Computed values

According to r²SCAN+rVV10, Fe_Ti substitutional defect at the 180° DW on (110) in tetragonal PbTiO3 (a, b lattice-matched to SrTiO3, defect charge -1 e, position (0.5, 0.5, 0.5) in fractions of the non-polar parent unit cell, 1 defect/91 Å² of domain wall) (remark: not checked against measurements) has an intrinsic domain-wall motion barrier (no defect) for the same wall area of 0.339 eV.
At the LDA on r²SCAN+rVV10 geometries level, Ce substituting for Zn at the 180° domain wall on (21-30) in wurtzite ZnO (kinked IDB*, kink spacing 2½ cells, migrating by kink motion, charge state +2, one defect per 89 Å² of wall) (remark: not checked against measurements) shows an intrinsic domain-wall motion barrier (no defect) for the same wall area of 0.524 eV.
According to r²SCAN+rVV10, Ge substituting for Ga at the 180° domain wall on (21-30) in wurtzite GaN (kinked IDB*, kink spacing 2½ cells, migrating by kink motion, charge state +1, one defect per 87 Å² of wall) (remark: not checked against measurements) has an intrinsic domain-wall motion barrier (no defect) for the same wall area of 1.138 eV.
According to LDA on r²SCAN+rVV10 geometries, Cr in place of Ga at the 180° domain wall on (21-30) in wurtzite GaN (an IDB* with a kink every 2½ cells, whose step moves those kinks, charge 0, one defect per 87 Å² of wall) (remark: not checked against measurements) has an intrinsic domain-wall motion barrier (no defect) for the same wall area of 1.146 eV.
According to r²SCAN+rVV10, substitutional niobium at the Hf site in the 180° polarization domain wall lying on (100) in Pca2_1 HfO2 (opposite tetragonal pattern on the two sides of the wall, polar layers matched, in the +1 charge state, at (0, 0, 0) of the non-polar parent cell, 51 Å² wall area per defect, oxygen crosses the cation plane during wall motion) (remark: not checked against measurements) has an intrinsic domain-wall motion barrier (no defect) for the same wall area of 0.097 eV.
According to HSE06 on r²SCAN+rVV10 geometries, Li substituting for Al at the 180° domain wall on (10-10) in wurtzite AlN (IDB* zigzag inversion boundary, net charge -2 on the defect, defect density on the wall 1 per 185 Å², wall moving as a whole flat front) (remark: not checked against measurements) has an intrinsic domain-wall motion barrier (no defect) for the same wall area of 5.947 eV.
At the HSE06 on r²SCAN+rVV10 geometries level, substitutional tungsten at the Hf site in the 180° polarization domain wall lying on (100) in Pca2_1 HfO2 (opposite tetragonal pattern on the two sides of the wall, polar layers matched, in the +2 charge state, at (0, 0, 0) of the non-polar parent cell, 51 Å² wall area per defect, oxygen crosses the cation plane during wall motion) (remark: not checked against measurements) shows an intrinsic domain-wall motion barrier (no defect) for the same wall area of 0.097 eV.